First-principles data

r2SCAN predicts that CaLaZn [I4mm] has a volume of 30.6 Å³/atom.
r2SCAN gives a (101) film of Mn2Co4Ga2C (about 8 Å thick (on the ordered crystal's own axes), with Rh for the outermost Co) a magnetic moment of 1.06 μB/atom.
HSE06 predicts that Se substituting for Te in In4TeS3 [Pm] (1 in 4) has a theoretical widest gap near the Fermi level of 1.799 eV and a theoretical gap between filled and empty levels of 1.799 eV.
rev-vdW-DF2 predicts that Au₂N₄TeSe [P1, no. 1] has a bulk modulus of 9 GPa.